HSE06 hybrid DFT predicts that As<sub>i</sub> in cubic AlP has a d<sub>NN</sub>(As–P) at q = +1 of 2.27 Å, a d<sub>NN</sub>(As–P) at q = 0 of 2.27 Å and a d<sub>NN</sub>(As–Al) at q = -1 of 2.28 Å.